DFT results

Formula; Symmetry; Functional; Remark; Result
orthorhombic Ti2MoSn; Cmcm; r²SCAN; -; "elastic constant (C11) 221 GPa; elastic constant (C12) 102 GPa; elastic constant (C13) 128 GPa; elastic constant (C22) 257 GPa; elastic constant (C23) 73.1 GPa; elastic constant (C33) 285 GPa"
monoclinic BaAlBO4; Cm; r²SCAN; elastically unstable; "elastic constant (C44) 22.1 GPa; elastic constant (C55) 56.6 GPa; elastic constant (C66) -5.7 GPa; elastic constant (C15) 6.4 GPa; elastic constant (C25) 10.2 GPa; elastic constant (C35) 15.4 GPa"
orthorhombic SrCa4Mg2; Cmmm; r²SCAN; -; "elastic constant (C11) 42.1 GPa; elastic constant (C12) 7.8 GPa; elastic constant (C13) 10.4 GPa; elastic constant (C22) 38.7 GPa; elastic constant (C23) 15.5 GPa; elastic constant (C33) 23.7 GPa"
orthorhombic Ag2RhF5; Cmcm; r²SCAN; elastically unstable; "elastic constant (C11) 148 GPa; elastic constant (C12) 54.4 GPa; elastic constant (C13) 21.4 GPa; elastic constant (C22) 119 GPa; elastic constant (C23) 42.6 GPa; elastic constant (C33) 67.6 GPa"
V3GaAl; C2/m; r²SCAN; -; elastic constant (C46) -18.0 GPa
BaV3(BO3)4; P1; r²SCAN+U; -; "elastic constant (C44) 53.5 GPa; elastic constant (C55) 52.1 GPa; elastic constant (C66) 61.3 GPa; elastic constant (C14) -5.8 GPa; elastic constant (C15) -23.0 GPa; elastic constant (C16) -16.0 GPa"
C5H9N9O2S; P-1; r²SCAN+rVV10; -; "elastic constant (C24) 4.7 GPa; elastic constant (C25) -2.6 GPa; elastic constant (C26) -12.1 GPa; elastic constant (C34) 6.6 GPa; elastic constant (C35) 5.7 GPa; elastic constant (C36) -3.6 GPa"
BaGa2SnS6; C2/c; r²SCAN+rVV10; -; "elastic constant (C44) 28.5 GPa; elastic constant (C55) 26.9 GPa; elastic constant (C66) 15.5 GPa; elastic constant (C15) 2.3 GPa; elastic constant (C25) 5.8 GPa; elastic constant (C35) -7.7 GPa"